Calculated properties

HSEsol run on tetragonal MoPt in P4/nmm finished: density of states N(E) averaged over approximately E_F ± 0.2 eV = 0.441 states/eV per atom, mean Fermi speed = 7.338 10⁵ m/s
PET-OMAD-S (machine-learned potential) run on tetragonal YPt2Zn in I4/mmm finished: lowest zone-center optical phonon frequency (negative if imaginary) = 83.20 cm^-1
MACE-MPA-0 (machine-learned potential) run on tetragonal ordered Mg0.5Hg0.5SnP2 in I-4, +1.6% [001] uniaxial strain (remark: without LO-TO splitting) finished: ω_max(Γ) = 346 cm^-1
SG4 run on PbAl2S4 in I422 finished: average electron effective mass = 0.26 mₑ
r2SCAN+SOC run on cubic gallium antimonide (GaSb) in Pa-3 finished: density of states N(E) averaged over approximately E_F ± 0.4 eV = 0.139 states/eV per atom
DFT-HSE06 run on monoclinic gallium(III) selenide (Ga2Se3) in Cc, lattice fixed to that of Ga2S3 finished: theoretical bandgap = 2.12 eV; vs lab value: unstrained Ga2Se3 (β, Cc): band gap 1.96 eV (300 K, indirect, electroabsorption)
BEEF-vdW run on KLaS2 in P63/mmc finished: average electron effective mass = 1.02 mₑ
r2SCAN+rVV10 run on monoclinic Sr2NiI6 in C2/m finished: average electron effective mass = 1.69 mₑ